Simulation summary

Calculations on an unsupported 6-cation-layer (010) slab cleaved from ferroelectric o-Hf$_{0.5}$Zr$_{0.5}$O$_{2}$ (Pca21) (polar axis c, Hf and Zr in alternate planes, 2×1 cell, bare, doped with 1 Ti for Hf per 53 Å² cell, dopants in the outermost cation layer) with r2SCAN+rVV10 (remark: not checked against measurements) yield an ECN_av(Ti) of 3.8, a mean titanium bond length ⟨d⟩ of 1.860 angstrom, a mean Bader charge q$_{B}$ of titanium of 2.24 e and a mean change of the bond vectors well away from the dopants of 0.00 angstrom.